Crystal; Symmetry; Case; Theory; E_surf [J/m2]
GaAl2Te3; C2/m; (20-1) surface; r2SCAN+rVV10; 0.12
Ag2CdSiTeSe3; Cm; (010) surface; r2SCAN+rVV10; 0.52